First-principles data

We ran r2SCAN meta-GGA on the (10-11) surface of Ir2Ni3 [R-3m] (6.8 Å film) and found that its theoretical band gap is 0.00 eV.
When a (100) film of HgZnSe₂ (mercury zinc selenide) (about 11 Å thick ({10-10} on the underlying hexagonal axes), with S for the outermost Se) is calculated with HSE06 hybrid DFT, the electron affinity is 4.36 eV.
We ran HSE06 hybrid DFT on a Sc substitutional on Hf in intermetallic Hf₂Mn₃Ga [R3̄m, No. 166] (1 in 8) and found that its substitution energy is 0.21 eV.
When a neutral vacant Mg site (10-fold site) in intermetallic SrMg₅Zn₂ [Immm, No. 71] (24-atom cell) is calculated with HSE06 hybrid DFT, the density of states within about 0.4 eV of the Fermi level is 0.430 states/eV per atom.